Calculated properties

compound & symmetry & theory & result & expt. \\
\hline
Ag6 Ba1 O4 & Pnna & r2SCAN shifted to the HSE06 gap & static index of refraction (electronic only) 2.44; high-frequency dielectric constant 5.94; RI at 589 nm 2.66; long-wavelength birefringence 0.014; refractive-index anisotropy at 589 nm 0.028; absorption threshold for vertical transitions at α = 1 μm⁻¹ 2.43 eV & - \\
Mg1 Mn2 O8 P2 & Amm2 & r2SCAN+U shifted to the HSE06 gap & static index of refraction (electronic only) 1.70; high-frequency dielectric constant 2.88; RI at 589 nm 1.71; long-wavelength birefringence 0.008; refractive-index anisotropy at 589 nm 0.007; reciprocal dispersive power 60 & - \\
Bi1 O11 Pt4 Sr4 & P-1 & r2SCAN shifted to the HSE06 gap & static index of refraction (electronic only) 2.81; high-frequency dielectric constant 7.88; RI at 589 nm 2.56; long-wavelength birefringence 0.339; refractive-index anisotropy at 589 nm 0.583; absorption threshold for vertical transitions at α = 1 μm⁻¹ 0.84 eV & - \\
NaIn(IO3)4 & P21/c & r2SCAN+rVV10 shifted to the HSE06 gap & static index of refraction (electronic only) 2.02; high-frequency dielectric constant 4.07; RI at 589 nm 2.07; long-wavelength birefringence 0.186; refractive-index anisotropy at 589 nm 0.203; reciprocal dispersive power 25 & - \\
C9H9ClO & Fdd2 & r2SCAN+rVV10 shifted to the HSE06 gap & static index of refraction (electronic only) 1.75; high-frequency dielectric constant 3.06; RI at 589 nm 1.80; long-wavelength birefringence 0.305; refractive-index anisotropy at 589 nm 0.352; reciprocal dispersive power 22 & - \\
K1 Np1 O4 & P2₁/c & r2SCAN shifted to the HSE06 gap + spin-orbit coupling & static index of refraction (electronic only) 1.97; high-frequency dielectric constant 3.88; RI at 589 nm 2.05; long-wavelength birefringence 0.123; refractive-index anisotropy at 589 nm 0.164; reciprocal dispersive power 13 & - \\
Ca1 Ge3 S4 & Pm & r2SCAN+rVV10 shifted to the HSE06 gap & static index of refraction (electronic only) 3.37; high-frequency dielectric constant 11.3; RI at 589 nm 3.98; long-wavelength birefringence 0.347; refractive-index anisotropy at 589 nm 1.034; absorption threshold for vertical transitions at α = 1 μm⁻¹ 1.13 eV & - \\
CsRb2Cl3 & Immm & r2SCAN+rVV10 shifted to the HSE06 gap & static index of refraction (electronic only) 1.56; high-frequency dielectric constant 2.42; RI at 589 nm 1.57; long-wavelength birefringence 0.001; refractive-index anisotropy at 589 nm 0.001; reciprocal dispersive power 50 & - \\
CdS & P42/mnm & r2SCAN+rVV10 shifted to the HSE06 gap & static index of refraction (electronic only) 2.24; high-frequency dielectric constant 5.02; RI at 589 nm 2.41; long-wavelength birefringence 0.042; refractive-index anisotropy at 589 nm 0.054; absorption threshold for vertical transitions at α = 1 μm⁻¹ 2.34 eV & CdS (P63mc): size of the birefringence = 0.017 (single crystal, at 1400 nm); CdS (phase not stated): refractive index = 2.5 (average index, visible); CdS (wurtzite, P63mc): electronic permittivity = 5.2 (averaged) \\
cadmium hydroxyfluoride (Cd(OH)F) & P2₁2₁2₁ & r2SCAN shifted to the HSE06 gap & static index of refraction (electronic only) 1.66; high-frequency dielectric constant 2.75; RI at 589 nm 1.68; long-wavelength birefringence 0.021; refractive-index anisotropy at 589 nm 0.025; reciprocal dispersive power 45 & - \\
Co3 Fe1 K1 O12 P3 & Pnnm & r2SCAN+U shifted to the HSE06 gap & static index of refraction (electronic only) 1.69; high-frequency dielectric constant 2.87; RI at 589 nm 1.71; long-wavelength birefringence 0.016; refractive-index anisotropy at 589 nm 0.017; reciprocal dispersive power 46 & - \\
Ac1 K2 Pu1 Se4 & P2/m & r2SCAN+rVV10 shifted to the HSE06 gap & static index of refraction (electronic only) 2.14; high-frequency dielectric constant 4.60; RI at 589 nm 2.24; long-wavelength birefringence 0.155; refractive-index anisotropy at 589 nm 0.206; absorption threshold for vertical transitions at α = 1 μm⁻¹ 2.85 eV & - \\